Computed values

When the Ta(Mo) defect in MoP (#156) (1 in 18) is calculated with hybrid DFT (HSE06), the density of states within about 0.4 eV of the Fermi level is 0.331 states/eV per atom.

When a (100) thin film of Co3Ga (about 7 Å thick, with Sn for the outermost Ga) is calculated with DFT (PBEsol), the net magnetic moment is 0.99 μB/atom.

When Zr2Ge (#157) is calculated with AM05, the density of states within about 0.4 eV of the Fermi level is 0.790 states/eV per atom.

When Hf2AgCu (110) (#99) (11.7 Å film) is calculated with DFT (PBEsol), the density of states within about 0.2 eV of the Fermi level is 0.598 states/eV per atom.

When the H(i)^{×} defect in Cs2PdH4 (#136) (28-atom cell) is calculated with DFT (LDA) (remark: doubtful), the calculated widest gap near the Fermi level is 1.173 eV.

When a (0001) film of Rh2Ni3 (about 10 Å thick ({111} on the underlying cubic axes)) is calculated with PBEsol+SOC, the net magnetic moment is 0.70 μB/atom.

We ran PET-OMat-S (machine-learned potential) on the Au(Pd) defect (4-fold site) in Pd2Si (#157) (1 in 18) and found that its substitution energy is 1.16 eV.

We ran MACE-MPA-0 (machine-learned potential) on Ba2SrAlO (#123) (remark: doubtful: the cell and its end members may not have kept one structure) and found that its energy of mixing from Ba3AlO and Sr3AlO in the Pm-3m structure is 3.148 meV/atom.